Computed values

crystal & case & functional & remark & log10 of the binding constant at 25 °C \\
\hline
aqueous-phase ligand substitution [Co(H2O)6]²⁺ + NO2⁻ → [Co(NO2)(H2O)4]⁺ + 2 H2O & ligand, in any protonation state: nitrite & ωB97M-V/C-PCM//B3LYP-D4 with no outer waters & the same calculation in ωB97M-V/SMD missed its lab check & 6.7 \\
aqueous complex formation ([Ni(H2O)6]^2+ + C6H5O^- = [Ni(C6H5O)(H2O)5]^+ + H2O) & ligand, in any protonation state: phenolate & r²SCAN-D4/SMD//B3LYP-D4 with no outer waters & the same calculation in ωB97M-V/SMD missed its lab check; the method's mean absolute error on like measurements is 8.8 log units & 8.2 \\
aqueous-phase complex formation equilibrium [Fe(H2O)6]³⁺ + C2H2N3⁻ ⇄ [Fe(C2H3N3)(OH)(H2O)4]²⁺ + H2O & ligand, in any protonation state: 1,2,3-triazole & PBE0-D3(BJ)/SMD//B3LYP-D4 with no outer waters & the same calculation in ωB97M-V/SMD missed its lab check; the method's mean absolute error on like measurements is 8.8 log units & 23.1 \\
the aqueous equilibrium [Fe(H2O)6]³⁺ + C2H4N4 ⇌ [Fe(C2H5N4)(OH)(H2O)4]³⁺ + H2O & ligand, in any protonation state: 3-amino-1,2,4-triazole & PBE0-D3(BJ)/SMD//B3LYP-D4 with 12 explicit outer waters & the same calculation in ωB97M-V/SMD missed its lab check; the method's mean absolute error on like measurements is 2.2 log units & 1.5 \\
displacement of 4 H2O from [Cd(H2O)7]²⁺(aq) by C6H4O2²⁻(aq) to form [Cd(C6H4O2)(H2O)3](aq) & ligand, in any protonation state: catecholate & PBE0-D3(BJ)/SMD//B3LYP-D4 with no outer waters & the same calculation in ωB97M-V/SMD missed its lab check; the method's mean absolute error on like measurements is 8.8 log units & 23.4 \\
binding of C6H4O2²⁻ to [Al(H2O)6]³⁺ in water to give [Al(C6H4O2)(H2O)4]⁺ and 2 H2O & ligand, in any protonation state: catecholate & PBE0-D3(BJ)/SMD//B3LYP-D4 with no outer waters & the same calculation in ωB97M-V/SMD missed its lab check; the method's mean absolute error on like measurements is 8.8 log units & 41.0 \\
complex formation in water ([SnF(H2O)3]⁺ + F⁻ ⇄ [SnF2(H2O)] + 2 H2O) & - & LC-ωPBE-D3(BJ)/SMD//B3LYP-D4 with no outer waters & the same calculation in ωB97M-V/SMD missed its lab check; the method's mean absolute error on like measurements is 8.8 log units & 19.9 \\
the aqueous equilibrium [Ni(H2O)6]²⁺ + C2H4NO2⁻ ⇌ [Ni(C2H4NO2)(H2O)4]⁺ + 2 H2O & ligand, in any protonation state: acetohydroxamate & PBE0-D3(BJ)/SMD//B3LYP-D4 with no outer waters & the same calculation in ωB97M-V/SMD missed its lab check; the method's mean absolute error on like measurements is 8.8 log units; a structure keeps a stray imaginary mode & 17.1 \\
aqueous complex formation ([Co(H2O)6]^2+ + NO3^- = [Co(NO3)(H2O)5]^+ + H2O) & ligand, in any protonation state: nitrate & r²SCAN-D4/SMD//B3LYP-D4 with 12 explicit outer waters & the same calculation in ωB97M-V/SMD missed its lab check; the method's mean absolute error on like measurements is 1.9 log units & 1.3 \\
aqueous-phase complex formation equilibrium [Ru(H2O)6]³⁺ + C2F3O2⁻ ⇄ [Ru(C2F3O2)(H2O)5]²⁺ + H2O & ligand, in any protonation state: trifluoroacetate & PBE0-D3(BJ)/SMD//B3LYP-D4 with 12 explicit outer waters & the same calculation in ωB97M-V/SMD missed its lab check; the method's mean absolute error on like measurements is 2.2 log units & 3.7 \\
aqueous-phase conversion of [Al(H2O)6]³⁺ to [Al(C6H8N3O2)(H2O)3]²⁺ by uptake of C6H8N3O2⁻ and loss of 3 H2O & ligand, in any protonation state: L-histidinate & ωB97M-V/SMD//B3LYP-D4 with 12 explicit outer waters plus a DLPNO-CCSD(T) correction found without them & the same calculation in ωB97M-V/SMD missed its lab check; the method's mean absolute error on like measurements is 2.3 log units & 9.4 \\
aqueous complexation reaction [Fe(NH3)(H2O)5]2+ + NH3 = [Fe(NH3)2(H2O)4]2+ + H2O & - & PBE0-D3(BJ)/SMD//B3LYP-D4 with no outer waters & the same calculation in ωB97M-V/SMD missed its lab check; the method's mean absolute error on like measurements is 8.8 log units & 3.9 \\
the aqueous equilibrium [Ru(H2O)6]³⁺ + H2PO4⁻ ⇌ [Ru(H2PO4)(H2O)5]²⁺ + H2O & ligand, in any protonation state: phosphate & r²SCAN-D4/SMD//B3LYP-D4 with no outer waters & the same calculation in ωB97M-V/SMD missed its lab check; the method's mean absolute error on like measurements is 8.8 log units & 12.7 \\
reaction [Ni(H2O)6]²⁺ + C4H4O6²⁻ ⇌ [Ni(C4H4O6)(H2O)5] + H2O in aqueous solution & ligand, in any protonation state: L-tartrate & r²SCAN-D4/SMD//B3LYP-D4 with 12 explicit outer waters & the same calculation in ωB97M-V/SMD missed its lab check; the method's mean absolute error on like measurements is 1.9 log units & 7.5 \\
the aqueous equilibrium [RuF2(H2O)4]⁺ + F⁻ ⇌ [RuF3(H2O)3] + H2O & - & ωB97M-V/C-PCM//B3LYP-D4 with no outer waters & the same calculation in ωB97M-V/SMD missed its lab check & 16.3 \\
[Al(C2H3O2)2(H2O)4]⁺(aq) + C2H3O2⁻(aq) ⇌ [Al(C2H3O2)3(H2O)3](aq) + H2O & ligand, in any protonation state: acetate & DLPNO-CCSD(T)/CBS//B3LYP-D4 plus ωB97M-V/SMD solvation with no outer waters & the same calculation in ωB97M-V/SMD missed its lab check; the method's mean absolute error on like measurements is 9.5 log units & 9.4 \\